Q: What does PW6B95-D3(BJ)//ωB97X-D3(BJ) give for the product-complex minimum on the gas-phase potential energy surface for the protolysis Rh(CH2CHCH2)3 + HCl → Rh(CH2CHCH2)2Cl + CH3CHCH2 (multiplicity = 1) (remark: not checked against measurements)?
A: The H_rel (298 K, separated reactants as zero) is -104.3 kJ/mol.

Task: estimate the r2SCAN-D4//ωB97X-D3(BJ) result for the reactant adduct in the vapor-phase ligand-exchange step SiH(CH3)3 + AlCl3 → SiHCl(CH3)2 + Al(CH3)Cl2 (multiplicity = 1) (remark: not checked against measurements).
Answer: H_rel (298 K, separated reactants as zero) -61.6 kJ/mol

Q: What does PBE0-D3(BJ)//ωB97X-D3(BJ) give for the post-reaction complex for the gas-phase ligand metathesis Al(C2H5)3 + BH3 → AlH(C2H5)2 + BH2CH2CH3 (multiplicity = 1) (remark: not checked against measurements)?
A: The H_rel (298 K, separated reactants as zero) is -183.7 kJ/mol.

Task: estimate the r2SCAN-D4//ωB97X-D3(BJ) result for the reactant complex of the gas-phase reaction HfCpCl3 + Si(NH2)(OSiH3)3 → Hf(NH2)Cl3 + Si(OSiH3)3(cyclo[CHCHCHCHCH]) (singlet; second reactant: a molecular model of an amino group on oxide; surface modeled: silicon oxynitride) (remark: not checked against measurements).
Answer: H_rel (298 K, separated reactants as zero) -49.7 kJ/mol

Q: What does r2SCAN-D4//ωB97X-D3(BJ) give for an intermediate of the gas-phase abstraction MoO2I2 + H → MoO2I + HI (doublet, with both the old and the new bonds) (remark: not checked against measurements)?
A: The H_rel (298 K, separated reactants as zero) is -52.6 kJ/mol.

Task: estimate the PW6B95-D3(BJ)//ωB97X-D3(BJ) result for an intermediate minimum on the potential energy surface for the gas-phase ligand exchange ScCl3 + AlH3 → ScHCl2 + AlH2Cl (spin multiplicity 1, containing both the breaking and the forming bonds) (remark: not checked against measurements).
Answer: H_rel (298 K, separated reactants as zero) -149.4 kJ/mol

Task: estimate the r2SCAN-D4//ωB97X-D3(BJ) result for the product complex of the gas-phase ligand exchange Ti(N(CH3)2)4 + AlH(CH3)2 → TiH(N(CH3)2)3 + Al(N(CH3)2)(CH3)2 (singlet) (remark: not checked against measurements).
Answer: H_rel (298 K, separated reactants as zero) -137.3 kJ/mol

Task: estimate the PW6B95-D3(BJ)//ωB97X-D3(BJ) result for the reactant complex of the gas-phase insertion MoOCl4 + SiH2 → MoO(SiH2Cl)Cl3 (singlet) (remark: not checked against measurements).
Answer: H_rel (298 K, separated reactants as zero) -109.9 kJ/mol